First-principles data

1. In₂NSb (space group R3m, rhombohedral), uniaxial strain ε = +0.75% along [11-20]: DFT (r2SCAN) (remark: doubtful) mean magnitude of the group velocity on the Fermi surface 4.904 10⁵ m/s
2. TmSb (space group Fm-3m): r²SCAN+rVV10 mean magnitude of the group velocity on the Fermi surface 1.298 10⁵ m/s, spin polarization P close to the Fermi level -86.82 %, largest atomic spin magnetic moment 1.562 Bohr magnetons